| Compound | Symmetry | Functional | E_form [eV/atom] |
|---|---|---|---|
| Pt2CuZn | Fm-3m | r2SCAN meta-GGA | -0.41 |